First-principles data

GGA-PBEsol predicts that Al on the Sn site (AlSn) (site 3 of 3) in tin bismuth selenide (Sn₅BiSe₆) (#12) (1 out of 20) (remark: doubtful: it relaxed to a cell whose proportions differ from the given one's by over 8%) has an average DOS within approximately ±0.4 eV of the Fermi level of 0.320 states/eV per atom. HSE predicts that a (100)-oriented surface of strontium gold phosphide (SrAuP) (#71) (6.4 Å thick film) has a calculated energy gap of 0.0 eV. GGA-PBEsol gives W on the Sc site (WSc) (12-fold site) in intermetallic Sc₄PdIn₃ (#123) (doped with 6.25% tungsten) an average DOS within approximately ±0.4 eV of the Fermi level of 0.820 states/eV per atom. r²SCAN predicts that ordered MnAlSi₀.₂₅Ge₀.₇₅ (#107) (remark: doubtful: it includes the strain energy of another functional's geometry) has a formation energy referenced to the P4/nmm phases of MnAlGe and MnAlSi of 9.812 meV/atom.